With DFT-r2SCAN, we obtain for CSi3 (P-6m2) (+0.75% biaxial strain in the (0001) plane) a volume of 15.0 Å^3/atom.
Calculations on Ba2Cu (P-3m1) with PET-OMAD-S (machine-learned potential) yield a volume of 44.8 Å^3/atom.